## trigonal Sc2CoAgSn2 in P3m1, #156
r²SCAN results
mean atomic volume: 20 Å³/atom

## RbCeTeS in R3m
r2SCAN+rVV10 results
mean atomic volume: 34 Å³/atom

## monoclinic Ta6Mo3Ir in P2_1/m, #11
r²SCAN results
mean atomic volume: 17 Å³/atom

## Ca2CuAu3Ga4 in P-4m2
r²SCAN results
mean atomic volume: 20 Å³/atom

## tetragonal La2Ag3Zn4Al in P-4m2, #115
r²SCAN results
mean atomic volume: 21 Å³/atom

## NiRhAs6 in C2/m
r²SCAN results
mean atomic volume: 19 Å³/atom

## tetragonal RhPdSn4 in P4/mmm, #123
r²SCAN results
mean atomic volume: 22 Å³/atom

## monoclinic Ba2ScTaS6 in P2_1/c, #14
r²SCAN results
mean atomic volume: 24 Å³/atom

## rhombohedral SrCuZnAl in R3m, #160
r²SCAN results
mean atomic volume: 22 Å³/atom

## rhombohedral UPuCl6 in R-3, #148
r2SCAN+U results
mean atomic volume: 31 Å³/atom

## orthorhombic La3Si2 in Immm, #71
r²SCAN results
mean atomic volume: 28 Å³/atom

## triclinic C19H13ClN2O2 in P-1, #2
r2SCAN+rVV10 results
mean atomic volume: 10 Å³/atom

## monoclinic Zr3Ni2Pt2As4 in Pm, #6
r²SCAN results
mean atomic volume: 17 Å³/atom

## orthorhombic RbKSe3 in Cmc2_1, #36
r2SCAN+rVV10 results
mean atomic volume: 31 Å³/atom

## orthorhombic KCuZrS3 in Cmcm, #63
r²SCAN results
mean atomic volume: 22 Å³/atom

## tetragonal Sr3ScZn4 in P4/mmm, #123
r²SCAN results
mean atomic volume: 26 Å³/atom

## monoclinic C5H6O7U in P2_1, #4
r2SCAN+rVV10 results
mean atomic volume: 11 Å³/atom

## Sr6AgSi2 in Immm
r²SCAN results
mean atomic volume: 36 Å³/atom

## In5Ti2Cl12 in C2/m
r2SCAN+U+rVV10 results
mean atomic volume: 26 Å³/atom

## orthorhombic La3Cu4Ge4 in Immm, #71
r²SCAN results
mean atomic volume: 20 Å³/atom

## monoclinic Cu3Nb(PO4)4 in Pm, #6
r²SCAN results
mean atomic volume: 13 Å³/atom

## monoclinic C9H13NO4 in Cc, #9
r2SCAN+rVV10 results
mean atomic volume: 8 Å³/atom

## YCu3 in Pmmn
r²SCAN results
mean atomic volume: 16 Å³/atom

## orthorhombic Sc6BiP4 in Cmcm, #63
r²SCAN results
mean atomic volume: 21 Å³/atom